methylated amorphous SiO<sub>2</sub> with 2.8 Si-CH<sub>3</sub>/nm² and 1.4 OH/nm² (model of SiOCH), Co(CO)3(NO) adsorbed, cell footprint 1.45 nm² / HSE06-D3(BJ)//r²SCAN+rVV10 (remark: not checked against measurements; its electronic state is in doubt; one patch of a glass that a learned potential made; the slab may have a lower form) / energy change on adsorption of the intact molecule (negative if bound): -0.57 eV
β-Si3N4(0001) with 6.0 OH and 6.0 NH per nm², dimethylbis(methylcyclopentadienyl)hafnium adsorbed, 1.50 nm² cell / rev-vdW-DF2//r²SCAN+rVV10 (remark: not checked against measurements; the slab has a lower form) / energy change on adsorption of the intact molecule (negative if bound): -0.65 eV
Ru (0001), bare, HfCl4 adsorbed on a full inhibitor layer of diethyl sulfide (bound by Et2S → C2H5S* + C2H5*; 2.5 per nm²), less one molecule per cell,, cell footprint 1.57 nm² / r²SCAN+rVV10 (remark: not checked against measurements) / energy change on adsorption of the intact molecule (negative if bound): -2.92 eV
W (110), bare, tetrakis(dimethylamido)hafnium adsorbed on a full inhibitor layer of CF3COOH (bound by CF3COOH → C2OF3* + O* + ½ H2; 3.4 per nm²), cell footprint 1.48 nm² / r²SCAN+rVV10 (remark: not checked against measurements; the adsorbed precursor is ionized, so this holds only at about one per cell) / energy change on adsorption of the intact molecule (negative if bound): -1.31 eV
amorphous Al2O3 with 7.2 OH per nm², Mo(CO)6 adsorbed on a full inhibitor layer of ethanol (bound by EtOH + OH* → C2H5O* + H2O; 5.4 per nm²), 1.11 nm² cell / rev-vdW-DF2//r²SCAN+rVV10 (remark: not checked against measurements; one patch of a glass that a learned potential made; the slab has a lower form) / energy change on adsorption of the intact molecule (negative if bound): -0.48 eV
amorphous HfO<sub>2</sub> film surface with an areal OH density of 6.7/nm², HfCl4 adsorbed on a full inhibitor layer of aniline (bound by aniline + OH* → C6H6N* + H2O; 4.2 per nm²), cell footprint 1.19 nm² / r²SCAN+rVV10 (remark: not checked against measurements; one patch of a glass that a learned potential made) / energy change on adsorption of the intact molecule (negative if bound): -0.61 eV
Cu (111), bare, MoO2Cl2 adsorbed on a full inhibitor layer of acetylacetone (enol) (bound by Hacac → C5H7O2* + ½ H2; 2.7 per nm²), cell footprint 1.48 nm² / r²SCAN+rVV10 (remark: not checked against measurements; the adsorbed precursor is ionized, so this holds only at about one per cell) / energy change on adsorption of the intact molecule (negative if bound): -0.73 eV
clean (100)-oriented TiN surface, bis(cyclopentadienyl)dimethylhafnium adsorbed, cell footprint 1.16 nm² / RPBE//r²SCAN+rVV10 (remark: not checked against measurements) / energy change on adsorption of the intact molecule (negative if bound): 0.45 eV
bare Mo(110), MoCl5 adsorbed on a full inhibitor layer of bis(dimethylamino)dimethylsilane (bound by SiMe2(NMe2)2 → SiC6H17N2* + ½ H2; 2.0 per nm²), less one molecule per cell,, 1.54 nm² cell / rev-vdW-DF2//r²SCAN+rVV10 (remark: not checked against measurements; its electronic state is in doubt; the inhibitors move aside, over an unknown barrier) / energy change on adsorption of the intact molecule (negative if bound): -6.37 eV
bare TiSi<sub>2</sub>(001) in the C54 phase, MoO2Cl2 adsorbed on a full inhibitor layer of butanal (bound by butanal → C4H7O* + H*; 3.8 per nm²), less one molecule per cell,, cell footprint 1.57 nm² / optB88-vdW//r²SCAN+rVV10 (remark: not checked against measurements; includes a rearrangement of the surface; the slab has a lower form) / energy change on adsorption of the intact molecule (negative if bound): -3.14 eV
hydroxylated monoclinic ZrO2(-111), with 4.5 bridging OH per nm², MoO2Cl2 adsorbed on a full inhibitor layer of butanal (bound by butanal + H* → C4H9O*; 3.0 per nm²), 1.33 nm² cell / optB88-vdW//r²SCAN+rVV10 (remark: not checked against measurements; it binds more strongly between the inhibitors) / energy change on adsorption of the intact molecule (negative if bound): -1.30 eV